DFT results

Zn2Cd3BeTe6 (space group P1), neutral Te-site vacancy (site 4 of 6), 24-atom cell; vdW-DF3-opt1; calculated width of the largest electronic gap close to EF: 1.037 eV; calculated highest occupied to lowest unoccupied eigenvalue gap: 1.037 eV